compound & symmetry & system & theory & result \\
\hline
Cu2FeCrS4 & I-42m, #121 & - & DFT-r2SCAN & computed bandgap 0.00 eV \\
Ba2TiMoO6 & P4/mmm, #123 & double counting: following, kelvin: 600 & PBEsol+DMFT at 600 K & relative DMFT spectral weight of the magnetic ions at the poorer gap edge (taken as 0 for no gap or a gap set by a wide band) 0.0 % \\
Mn2RuPt3Zn2 & P4/mmm, #123 & - & DFT-r2SCAN & max. atomic moment 4.03 μ_B; magnetization 0.00 T; magnitude of the spin polarization at the Fermi level 0.0 %; energy gain of the FM state over the most stable alternative spin configuration -76.5 meV per magnetic atom \\
YNi2O4 & I4_1/a, #88 & wavelength: 633, thickness: 10 & DFT-r2SCAN & solar absorptance αs (flat surface) 75 %; visible light transmittance of a film 10 nm thick 66 %; energy width of the hyperbolic regime 0.53 eV; variation of reflectance R with polarisation at 633 nm 10 points \\